Crystal, Space group, Case, Method, Remark, Result
ruthenium (Ru), P6₃/mmc, substitutional Ti, RPBE + defect scattering theory, -, direction-averaged residual resistivity per atomic percent in the dilute limit 3.81 μΩ cm per at.%
"Ni-doped, O-deficient tetragonal Hf₀.₅Zr₀.₅O₂ (P42/nmc) with Ni on 6.25% of cation sites and compensating vacancies on 3.12% of O sites", -, "relaxed lattice parameters and positions (zero stress), one Hf₁₅Zr₁₅Ni₂O₆₂ SQS, no configurational averaging", HSE06 on r2SCAN+rVV10 geometries, not checked against measurements, calculated bandgap (counting any defect levels) 4.94 eV
hydrolysis of Ga(OH)₂(H₂O)–AsH₂ (a cluster mimicking GaAs) at the Ga–As bond promoted by NH₃(aq), -, "microsolvated by 3 additional H2O, c(etchant) = 1 mol/L, bond hydrolysis", ωB97M-V/C-PCM//B3LYP-D4, this method missed its lab check; includes the metal's uptake of water; the metal may hold too few waters, "relative Gibbs energy of the pre-reactive complex (25 °C, separated reactants as zero) -32.1 kJ mol⁻¹; Gibbs energy at 25 °C of the hydrogen-transfer transition state TS1 with respect to the infinitely separated reactants 77.5 kJ mol⁻¹; Gibbs free energy change from the separated reactants to the product complex at 25 °C -16.8 kJ mol⁻¹"
low-density a-InGaZnO₄ model with ρ = 5.24 g·cm⁻³, -, "In atom (bonded to 5 O at 2.07 to 2.14 Å), quenched structure 4, no defects", LAK on r2SCAN geometries, "such values missed their lab check, which had only other elements; a learned potential made the glass", ¹¹⁵In nuclear quadrupole coupling constant (C_Q) 148 MHz
clean (0001) facet of α-phase Al₂O₃, -, "ordered monolayer of the phosphonic acid C18H39O3P (R-PO(OH)2 → RPO3H* + H*, R = octadecyl, H* on a surface anion), 2.56 × 10¹⁴ molecules/cm², 1 per cell", r2SCAN+rVV10 on rev-vdW-DF2 geometries, "this kind of calculation missed its lab check; such changes were mostly too negative; protons moved, so the layer isn't quite the equation's product; includes a rearrangement of the surface", "work function shift ΔΦ on coating (vacuum-level step, excluding band bending) -0.25 eV"
gas-phase reaction BiBr3 → BiBr2 + Br, -, -, a collision-limit estimate on r2SCAN-D4//PBE0-D3(BJ), not checked against measurements, common logarithm of an upper bound on the high-pressure-limit rate constant in s⁻¹ at 200 °C -10.7; common logarithm of an upper bound on the high-pressure-limit rate constant in s⁻¹ at 300 °C -5.9; common logarithm of an upper bound on the high-pressure-limit rate constant in s⁻¹ at 400 °C -2.5
"surface reaction SiHCl₂_ads → SiCl₂_ads + H_ads on CoSi(100), Co/Si termination", -, -, harmonic transition-state theory on r2SCAN+rVV10//rev-vdW-DF2, the same calculation in rev-vdW-DF2 missed its lab check on barriers; the slab's lower magnetic state isn't used, lg(k_fwd/s⁻¹) at 200 °C 10.1; lg(k_fwd/s⁻¹) at 300 °C 10.7; lg(k_fwd/s⁻¹) at 400 °C 11.2
O₃ on clean Ge(100)-p(2×2) with buckled dimers, -, "molecular adsorption, coverage 0.78 nm⁻²", rev-vdW-DF2//r2SCAN+rVV10, "the same calculation in r2SCAN+rVV10 missed its lab check; at best metastable, as a reacted form is lower in r2SCAN+rVV10", "electronic adsorption energy ΔE_ads, exothermic negative -3.27 eV"
gaseous SnMe3(CF3), -, -, PBE0-D3(BJ), -, molecular dipole 3.35 D; HOMO level -8.15 eV; calculated frontier orbital energy gap 7.65 eV; zero-point energy (ZPE) 318.9 kJ mol⁻¹; S° at T = 298 K 462 J/(mol K); harmonic frequency of the strongest IR band 1094 cm-1
O vacancy in an a-Al₂O₃ stack contacted on both sides by TaN(001) electrodes, -, "within the amorphous Al₂O₃ layer, d = 7.1 Å from the electrode's outermost plane, interface 1, 3 Al neighbours, 8.0×10¹³ cm^-2", LAK, one site in one model; unstable Bader basins, "electron transfer to the electrode from the defect (QTAIM/Bader), number of electrons -0.01"
VO(OH)(g) dissociating to VO(g) and OH(g), -, -, PBE0-D3(BJ)//ωB97X-D3(BJ), not checked against measurements, bond dissociation energy at 0 K 4.26 eV
gas-phase reaction Si(O)H⁻ → SiH + O⁻, -, -, ωB97M-V//ωB97X-D3(BJ), not checked against measurements, energy of dissociation at 0 K 6.53 eV
amorphous InGaO_x (In/Ga = 1/5), -, "Ga atom (bonded to 4 O at 1.83 to 1.86 Å) (the 3rd highest in coupling of 3 such), quenched structure 2, no defects", HSE06 on r2SCAN geometries, such values missed their lab check; a learned potential made the glass, C_Q (e²qQ/h) of ⁷¹Ga -19.0 MHz
reaction MoO2Cl2(g) + 1/2 chd(g) → Mo(s) + 1/3 C6H6(g) + CO2(g) + 2 HCl(g), -, "chd: 1,3-cyclohexadiene", ωB97M(2) with measured sublimation enthalpies, the same calculation in ωB97M-V missed its lab check, enthalpy of reaction at 298 K 0.44 eV
amorphous SiO2 with 4.1 OH per nm², -, "band of the bend of OH bonded to Si (mixed with the Si-O stretch of OH bonded to Si; one mode per cell) at the reacting site before the step O-H* + (O)2HfCl2* → (O)3HfCl* + HCl (earlier: HfCl4 binds at O-H and loses Cl as HCl, then the grafted group loses Cl as HCl to another O-H), 1.5 nm² cell", r2SCAN+rVV10, "not checked against measurements; one small patch, and a learned potential made the glass", "integrated IR absorption intensity per cell, polarised along the surface normal 22 km/mol"
hafnium silicate (HfSiO₄), I4₁/amd, "Hf-site Sn, charge -2, atom: Sn with 8 O at 2.31 to 2.51 Å, part of the defect", HSE06 ΔSCF on r2SCAN geometries, "such values missed their lab check, which had only other elements", Sn 3d BE shift referenced to the tin-on-hafnium defect with charge 0 -3.47 eV
F-covered Rh(111) (1.0 F atoms per nm² on the terrace), -, "etch step *RhF2 + *F → RhF3(g) (the Rh is an adatom, and takes F from the terrace), A = 0.99 nm² per surface cell", RPBE//r2SCAN+rVV10, not checked against measurements; a higher saddle may lie on the way; its electronic state is in doubt; r2SCAN+rVV10's magnetism here may be an artefact, E_a 0.41 eV; reverse barrier from the adsorbed products 0.00 eV
Al-for-Hf substitution in the TiN(001)/a-HfO₂/TiN(001) stack, -, "within the amorphous HfO₂ layer, d = 8.8 Å from the electrode's outermost plane, interface 2, 6 O neighbours, 8.6×10¹³ cm^-2", hybrid DFT (HSE06), one site in one model, "q at E_F of the electrode -1 e; electron transfer to the electrode from the defect (QTAIM/Bader), number of electrons -0.45; d(Al–O), shortest bond of the Al atom 1.88 angstrom; Bader charge of the Al atom 2.58 e"
"w-ZnO:Mg with Mg at 25% of cation sites, located in every other (0001) cation plane", -, "stress-free conditions, Zn₃₆Mg₁₂O₄₈ computational cell, 48 formula units reversing polarization by the lowest-barrier unconstrained path located", r2SCAN+rVV10, -, saddle-point volume per cation site 23.88 Å3; c/a ratio in the transition-state geometry 1.590; calculated bandgap (at the transition state) 1.75 eV
bulk crystalline ZnO, P63mc, etch reaction ZnO(s) + 2 CF3COOH(g) → Zn(CF3COO)2(g) + H2O(g), rev-vdW-DF2//r2SCAN+rVV10, only r2SCAN+rVV10 has a lab check's verdict, overall reaction energy per atom removed 0.78 eV
"fluorinated anatase TiO2(101), with 10.3 F per nm²", -, "ligand transfer F* + Si(CH3)4 → CH3* + SiF(CH3)3, which hands CH3 to a top Ti atom (originally bonded to 4 O and 2 F), 1.16 nm² cell", rev-vdW-DF2//r2SCAN+rVV10, not checked against measurements, "E_ads before reaction (negative = bound) -0.29 eV; energy of reaction between the separated reactants and the separated products 0.37 eV; reaction energy to the adsorbed products, referenced to the separated reactants, excluding desorption 0.07 eV; desorption energy of the volatile product 0.30 eV"
aqueous cleavage of the Si-O bond of Si(CH3)(OCH3)(CH2OC(O)(C(CH3)(=CH2)))-OCH3 by acid hydrolysis with H3O⁺, -, "3 added explicit waters, c(etchant) = 1 mol/L, along the associative path", ωB97M-V/SMD//B3LYP-D4, "this method missed its lab check; probably too high, as the hydronium must stay beside the bond", "Gibbs free energy barrier at 25 °C (largest rise from the reactants or any preceding minimum) 64.3 kJ mol⁻¹; log10 of the Eyring rate constant per bond (s⁻¹) at 25 °C and 1 M etchant 1.5; log10 of the bimolecular Eyring rate constant per bond (L mol⁻¹ s⁻¹, 25 °C, dilute limit) 1.5"
"freestanding HfO₂ membrane with (100) faces and 3 cation layers, derived from the monoclinic P21/c polymorph", -, uncovered surfaces, HSE06 on r2SCAN+rVV10 geometries, this method missed its lab check; it may have no barrier to the lower form; only metastable; the k-mesh can miss a band edge, ionization energy from the bulk VBM at the surface with the higher vacuum level 8.84 eV; ionization energy from the bulk VBM at the surface with the lower vacuum level 7.64 eV
"AlN(10-10) fully covered by NH₂ on the top Al sites and H on the top N sites, one per site", -, "reaction N-H* + ZrCp(NMe2)3 → N-Zr(C5H5)(NMe2)2* + HNMe2 (first ligand exchange), lateral cell area of 0.93 nm²", rev-vdW-DF2//r2SCAN+rVV10, r2SCAN+rVV10 missed its lab check on barriers, E_a from the adsorbed state 1.05 eV; E_TS relative to separated reactants 0.27 eV; reverse barrier from the adsorbed products 0.21 eV
nitrogen substituting for oxygen in amorphous indium gallium zinc oxide (In:Ga:Zn = 1:4:1), -, "mean across 3 sites, local environment of the replaced O: 1 × In + 2 × Ga", hybrid DFT (HSE06), "a learned potential made the glass; not checked against measurements, and a related check on crystals missed", E(+/-) - E_VBM 1.86 eV
4H-silicon carbide, -, "vacancy on the Si sublattice complexed with C-site Cl, 4H polytype, charge +2, spin 3/2, on the hexagonal site of Si and the quasi-cubic site of C, about Cs symmetry, nucleus: Si with 4 C at 1.85 to 1.89 Å, 1.85 Å from the atom with the most spin, mean of 2 alike", DD-PBE0 on HSE06 geometries, a state with opposed spins is lower; the ground state is unsure, atomic spin population (Voronoi partitioning) 0.011 electrons
wurtzite GaN, P63mc, "O on N's site next to a vacancy of Ga, charge +1, spin 3/2, about Cs symmetry, nucleus: Ga with 4 N at 1.93 to 1.94 Å, 1.93 Å from the atom with the most spin, mean of 2 alike, the higher in isotropic coupling's size of 2 such", hybrid DFT (HSE06), a state with opposed spins is lower; the ground state is unsure; the isotropic part lacks core polarization, principal value of A(⁶⁹Ga) closest to zero -35.0 MHz; middle principal value of A(⁶⁹Ga) by magnitude -35.2 MHz; ⁶⁹Ga principal hyperfine coupling constant (largest in magnitude) -36.2 MHz
gas-phase reaction Al(CH3CH(CH2)CH3)2F → AlH(CH3CH(CH2)CH3)F + CH3C(CH2)CH3, -, -, CCSD(T)//PBE0-D3(BJ), the same calculation in ωB97M-V missed its lab check on main-group barriers, ΔH‡ at 298 K for one step 121.6 kJ mol⁻¹
iridium monosilicide (IrSi), Pnma, "interstitial C, in 1 bar CH₄ + 1 bar H₂, provided no compound precipitates", r2SCAN+rVV10 on rescaled r2SCAN geometries, not checked against measurements, "log₁₀ c_eq (dissolved C atoms per host atom, T = 100 °C) -40.9; log₁₀ c_eq (dissolved C atoms per host atom, T = 400 °C) -20.4; log₁₀ c_eq (dissolved C atoms per host atom, T = 800 °C) -10.7"
unsupported (111) nanosheet comprising 4 cationic layers of c-ZrO₂ (Fm-3m), -, clean slab with symmetry constraints, r2SCAN+rVV10, not checked against measurements; keeps its phase only while its symmetry is held; the k-mesh can miss a band edge, bulk-referenced electron affinity (average of the two surfaces) 3.28 eV
CH3CH(CH2)NCHCNC(CH2)CH2 adsorbed on Ni(111), -, -, optB88-vdW//rev-vdW-DF2, the same calculation in rev-vdW-DF2 missed its lab check, "energy of formation from CH₄(g), NH₃(g) and H₂(g) 8.03 eV"
Janus WSSe (S-W-Se from bottom to top) on monolayer WSe₂ with AbA CaC stacking, -, "site order bottom to top, uppercase = anion, coherently strained layers", rev-vdW-DF2, not checked against measurements, electrostatic potential jump from the vacuum below to the vacuum above 692.6 mV; rigid-layer shear mode frequency 14.7 cm-1; interlayer breathing mode frequency in the rigid-layer approximation 26.6 cm-1